Calculated properties

According to LAK on r2SCAN geometries, an In atom (bonded to 5 O; 3.06 Å from the defect) at interstitial H (charge -1; as a hydroxyl; nearest metals Ga at 2.5 Å, In at 2.6 Å, In at 2.9 Å, Ga at 3.0 Å and In at 3.1 Å) in amorphous oxide of In and Ga in the atomic ratio 3:1 (remark: such values missed their lab check, which had only other elements; a learned potential made the glass; metals trap two of the electrons, and in HSE06 such forms are almost never as stable as charge +1; the sign means little, as η is near 1) has a quadrupole coupling C_Q of ¹¹⁵In of 165 MHz.
At the DFT (r2SCAN) level, the Σ11 (113)[1-10] symmetric tilt grain boundary in bcc Ta (remark: not checked against measurements) shows a work of separation to the crystal's plain, relaxed faces of 4.47 J/m² and a work of cleaving the perfect crystal on the boundary's planes of 5.83 J/m².
According to r2SCAN+rVV10, the reaction O-H* + HfCp(NMe2)3 → O-Hf(C5H5)(NMe2)2* + HNMe2 (with further changes of bonds; HfCp(NMe2)3 = (cyclopentadienyl)tris(dimethylamido)hafnium) on TiN(111) terminated by a full O overlayer where the next N plane would sit, with one H per three O (0.93 nm² of surface per supercell) (remark: not checked against measurements; other bonds change too) has a reaction energy (from the separated reactants to the separated products) of -3.31 eV.
According to DFT (r2SCAN), an O atom (bonded to 3 In and 1 Ga; 3.13 Å from the defect) at an O vacancy (charge 0; the missing O was bonded to 2 In and 1 Ga; nearest metals Ga at 1.6 Å, In at 1.7 Å, In at 2.2 Å, Zn at 3.8 Å and In at 3.9 Å) in non-crystalline In–Ga–Zn oxide with [In]:[Ga]:[Zn] = 2:1:1 (remark: such values missed their lab check; a learned potential made the glass) has a quadrupole coupling C_Q of ¹⁷O of -2.20 MHz and a field-gradient asymmetry η of 0.35.
At the r2SCAN-D4//ωB97X-D3(BJ) level, gaseous V(NMe2)2⁺ (triplet, cation of: bis(dimethylamido)vanadium) (remark: the singlet is spin-contaminated, so the true gap is probably about twice this) shows an electronic energy of the singlet relative to the triplet of 0.54 eV.
At the ωB97M-V//PBE0-D3(BJ) level, the gas-phase reaction PCl2(SMe) → PCl2 + SMe (remark: not checked against measurements) shows a bond dissociation enthalpy at 298 K of 260.9 kJ/mol, a Gibbs energy of reaction at 298 K and 1 bar of 210 kJ/mol, a Gibbs energy of reaction at 500 K and 1 bar of 175 kJ/mol and a Gibbs energy of reaction at 700 K and 1 bar of 141 kJ/mol.
According to r2SCAN+rVV10 on rev-vdW-DF2 geometries, an ordered monolayer of the thiol C8H18S (R-SH → RS* + ½ H2, R = octyl) on bare Cu(111) surface (packing density 4.55 molecules/nm², 1 per supercell) (remark: this kind of calculation missed its lab check; without the metal adatoms that real thiolates bind; such changes were mostly too negative) has a change in work function on coating of -1.10 eV.
At the r2SCAN+rVV10 level, wz-AlN containing compensating V$_{cation}$ (4.17% of cation sites) and V_N (4.17% of N sites) (Al$_{46}$N$_{46}$ cell at its equilibrium lattice parameters) shows a static permittivity perpendicular to c (at fixed strain) of 7.61 and a static permittivity along c (at fixed strain) of 10.00.
According to rev-vdW-DF2//r2SCAN+rVV10, the reaction N(surface) + 3/2 F2(g) → 3 F(surface) + 1/2 N2(g) on fluorine-modified β-Si$_{3}$N$_{4}$(10$\bar{1}$0), obtained from the clean surface by replacing 3.0 N/nm² with 3 F apiece (periodic surface cell, 1.32 nm² in area) (remark: not checked against measurements; a rebuilt layer, which a real surface needn't reach) has a mean reaction energy (from zero up to this coverage) of -13.30 eV.
At the PBEsol on HSE06 geometries level, W incorporated on the In sublattice adjacent to an In-site vacancy in InGaZnO$_{4}$ [P2/m, monoclinic] (Ga and Zn ordered in rows, charge +2, spin 1, on the In site with 6 O at a mean 2.19 Å and the In site with 6 O at a mean 2.19 Å, about C2 symmetry, nucleus: W with 6 O at 1.80 to 2.07 Å, part of the defect, 5.2 Å from the atom with the most spin) (remark: transition-metal guests' couplings missed their lab check; the isotropic part lacks core polarization) shows an axial ¹⁸³W hyperfine coupling b (A∥ = a + 2b) of 0.01 MHz.
At the PBE0-D3(BJ) level, the gas-phase reaction YCp3(NHMe2) → YCp3 + HNMe2 (remark: not checked against measurements) shows a bond dissociation enthalpy at 298 K of 69.9 kJ/mol and a reaction entropy at 298 K and 1 bar of 167 J/(mol K).
At the r2SCAN+rVV10//rev-vdW-DF2 level, NHNH adsorbed on Rh(111) precovered with 11.9 F per nm² (1.01 nm² cell) (remark: the same calculation in rev-vdW-DF2 missed its lab check on clean surfaces; the slab's lower magnetic state isn't used) shows an adsorption energy (negative if bound) of -2.62 eV and a change in adsorption energy from the clean surface (positive if weaker) of -0.36 eV.
At the DD-RSH-CAM level, an interstitial Mg atom in BN [F$\bar{4}$3m, cubic] (remark: a further charge may be stable; a lower state may be missing; this method missed its lab check) shows a highest stable charge of 2 e and a lowest stable charge of 0.00 e.
According to r2SCAN on r2SCAN+rVV10 geometries, a surface O atom (bonded to 2 Ti, and to Si of the adsorbate; level with the adsorbate-free surface's top heavy atom) beside reacted SiMe3Cl (split into C3H9Si (on O) and Cl (on Ti)) on bare TiO$_{2}$ anatase (101) surface (adsorbed at a surface density of 0.86 × 10¹⁴ per cm²) (remark: other products may be lower) has a Bader charge of O (ground state) of -1.41 e and a Bader charge of O (with the core hole, counting its charge) of -0.86 e.
According to r2SCAN+rVV10, one CO molecule in hydrogenated amorphous silicon carbonitride (SiCN:H) with 39% H (modelled as Si36N22C28H54) (at one cell's bottleneck, in a ring of 12 Si, 5 C and 7 N atoms, centred 1.38 Å from the nearest atom of the undisturbed glass, closest contact C to H 2.02 Å) (remark: the glass is a bond-switching model; for the intact gas, which may also react with the glass) has a length of the hop over the barrier of 7.6 Å, a largest net move of an atom of the glass in the hop over the barrier of 0.4 Å, a barrier of that single hop from its shallower side (at coarser settings) of 1.48 eV and a barrier of that single hop from its deeper side (at coarser settings) of 1.69 eV.
At the HSE06 ΔSCF level, a Si atom (bonded to 3 C at 2.00 to 2.02 Å; 0.0 Å from the defect's centre; 0.4 Å into the 4H-SiC from the interface at the Si face (0001) of 4H-SiC) at a Si dangling bond (backed by three C) (charge -1; 0.4 Å into the 4H-SiC from the interface at the Si face (0001) of 4H-SiC) in a stack of SiO$_{2}$/4H-SiC (polar faces, model 3) (remark: atoms' shifts narrowly missed their lab check; one small model of the interface; the frozen core made Si's shifts 12% too large in test molecules) shows a core-level Si 2p binding-energy shift (relative to the mean line inside the 4H-SiC without the defect) of -2.18 eV.
According to r2SCAN on HSE06 geometries, C incorporated on the Al sublattice in alpha-Al$_{2}$O$_{3}$ [R$\bar{3}$c, rhombohedral] (charge +2, spin 1/2, about C1 symmetry, nucleus: C with 3 O at 1.29 to 1.30 Å, part of the defect, 2.85 Å from the atom with the most spin) (remark: in a test radical the isotropic part was over 25% off the all-electron value) has an isotropic ¹³C hyperfine coupling a of -0.07 MHz and an axial ¹³C hyperfine coupling b (A∥ = a + 2b) of 0.70 MHz.
According to hybrid DFT (HSE06), a Sr-site vacancy adjacent to an interstitial H atom in tetragonal SrTiO$_{3}$ (charge 0, spin 1/2, about C1 symmetry, nucleus: O with 2 Ti at 1.88 to 1.98 Å and 3 Sr at 2.61 to 2.78 Å, 2.77 Å from the atom with the most spin) (remark: this charge is never the stable one; some of the distortion may be the host's own) has an isotropic ¹⁷O hyperfine coupling a of -5.87 MHz, an axial ¹⁷O hyperfine coupling b (A∥ = a + 2b) of -5.85 MHz, a net spin on the atom (in its Voronoi cell) of 0.033 electrons, a net s spin on the atom (in its PAW sphere) of 0.001 electrons and a net p spin on the atom (in its PAW sphere) of 0.030 electrons.
According to r2SCAN on HSE06 geometries, an interstitial F atom adjacent to an interstitial F atom in cubic In$_{2}$O$_{3}$ (charge -1, spin 1/2, about C1 symmetry, nucleus: In with 1 F at 2.16 Å and 6 O at 2.16 to 2.26 Å, 2.16 Å from the atom with the most spin) has a quadrupole coupling eQVzz/h of ¹¹⁵In of -106 MHz and a net spin on the atom (in its Voronoi cell) of -0.005 electrons.
At the B2GP-PLYP-D3(BJ)//ωB97X-D3(BJ) level, the dipolar dissociation (DD) channel e + MoH$_{2}$F$_{2}$ → F⁻ + [MoH$_{2}$F]⁺ + e (gas phase, rearranged cation) (remark: not checked against measurements; a ground state's spin is unsure) shows a thermochemical threshold energy at 0 K of 10.11 eV.
According to PBE0-D3(BJ)//ωB97X-D3(BJ), the gas-phase dissociative electron attachment e⁻ + NbO2Cl → NbOCl + O⁻ (remark: not checked against measurements) has a thermochemical threshold energy at 0 K of 5.15 eV.
At the DFT (r2SCAN) level, an O atom (bonded to 3 In and 1 Zn; 2.82 Å from the defect) at an O vacancy holding one H (charge +1; as H on metal; the missing O was bonded to 3 In and 1 Zn; nearest metals Zn at 1.9 Å, In at 2.2 Å, In at 2.6 Å, In at 2.7 Å and Zn at 2.7 Å) in amorphous oxide of In and Zn in the atomic ratio 1:1 (remark: not checked against measurements; a learned potential made the glass; without the cell's charged background, about 0.2 eV higher per unit of positive charge; with the core hole its sign may differ) shows an initial-state O 1s binding-energy shift (relative to its element's mean in the defect-free film) of -0.11 eV and an initial-state O 1s binding-energy shift (relative to the same atom without the defect) of 0.05 eV.
According to hybrid DFT (HSE06), N on O's site in amorphous In-Ga-Zn oxide (In:Ga:Zn = 4:2:3) (Fermi level at the conduction band minimum, against ½N2 and ½O2) (remark: a learned potential made the glass; not checked against measurements, and a related check on crystals missed) has a standard deviation over sites of the formation energy (charge +1) of 0.31 eV and a standard deviation over sites of the formation energy (charge -1) of 0.33 eV.
At the r2SCAN+rVV10 level, polar orthorhombic (Pca21) ZrO2 with Gd on 6.25% of the cation sites and compensating vacancies on 1.56% of the O sites ((001) film at -1% biaxial strain, one quasi-random Zr30Gd2O63 cell, uniform polarization reversal with oxygen crossing the cation planes, through Pbcm) (remark: 4f levels left out) shows a volume per cation site (at the transition state) of 33.37 Å³ and a calculated band gap (at the transition state) of 3.53 eV.
According to PBEsol on rescaled r2SCAN geometries (VASP), Se_P at the (111) intrinsic stacking fault in InP [F$\bar{4}$3m, cubic] (in the q = +1 charge state) (remark: not checked against measurements; uncertain by about 0.005 eV from the potential step across the fault) has a segregation energy (on the site nearest the fault plane, negative if bound, from the side of the polar fault on which the guest's energy is lower) of 0.009 eV and a segregation energy (on the lowest site near the fault, negative if bound, from the side of the polar fault on which the guest's energy is lower) of -0.005 eV.
According to rev-vdW-DF2, W(OH)/W(110) has a net Bader charge on the adsorbate of -0.05 e, a work function change on adsorption (one adsorbate per 1.14 nm²) of -0.16 eV and a highest harmonic wavenumber of the adsorbate of 3707 cm-1.
At the harmonic transition-state theory on rev-vdW-DF2 level, the elementary step CCCCC* → CCC* + C2* on the Ru/Si-terminated (110) surface of RuSi in the CsCl structure type (remark: this method missed its lab check on barriers; the surface itself rearranges) shows a log10 of the forward rate constant in s⁻¹ (200 °C) of -4.0, a log10 of the forward rate constant in s⁻¹ (300 °C) of -1.2, a log10 of the forward rate constant in s⁻¹ (400 °C) of 0.8 and a log10 of the backward rate constant in s⁻¹ (300 °C, per site at unit coverages) of 2.2.
According to harmonic transition-state theory on RPBE//rev-vdW-DF2, SiCl$_{2}$I* → SiCl$_{2}$* + I* on C49 TiSi$_{2}$(021) (Si-terminated, a < c < b setting) has a log10 of the backward rate constant in s⁻¹ (300 °C, per site at unit coverages) of 3.0.
At the PBE0-D3(BJ) level, the gas-phase reaction Ir(C5Me5)(cod) + NH3 → Ir(NH2)(cod) + C5Me5H (cod: 1,5-cyclooctadiene) (remark: not checked against measurements; a species has a lower, rearranged form) shows a reaction enthalpy at 298 K of 238.7 kJ/mol and a reaction entropy at 298 K and 1 bar of 56 J/(mol K).
According to rev-vdW-DF2 on r2SCAN+rVV10 geometries, Re on free-standing divacancy graphene (remark: the same calculation in r2SCAN+rVV10 missed its lab check; a second code binds it more weakly) has a binding energy (at its deepest site, against the free atom, positive if bound) of 8.02 eV and an energy relative to the free atom (at the transition state for passing through) of -6.39 eV.
According to hybrid DFT (HSE06), a Ge dangling bond (backed by two Si and one Ge) with added H near the interface of SiO2 on relaxed Si0.75Ge0.25(001) (0.9 Å into the Si0.75Ge0.25 from interface 1) (remark: one site in one model; shallow levels aren't counted; a lower structure may be missing) has a stable charge across the gap of Si0.75Ge0.25 of 0.00 e.
At the r2SCAN + Landauer transport level, the Ti-terminated rock-salt TiN(111) / MnP-type NiSi(010) junction (written bottom/top, 15:4 surface unit cells matched, mismatch strain up to 3%, each crystal twisted by 6° from the previous one (close-packed rows)) (remark: this method missed its lab check on sharp joins of pure metals; an idealized interface) shows a specific resistance of 2.14 fΩ m², a mean electron reflection probability (incident from the lower TiN) of 77.4 %, a mean electron reflection probability (incident from the upper NiSi) of 48.9 % and a Landauer conductance per area of 0.2955 ×10¹⁵ S/m².